Calculated properties

Si: silicon with 1 B, 1 O and 1 H added, and 2 Si removed, structure 016681; r2SCAN meta-GGA; energy from the start -0.41 eV
HfO2: the (−111) surface of monoclinic HfO2 with 1 C, 2 F and 3 H added, structure 6ebe89; PBEsol; energy from the start -1.40 eV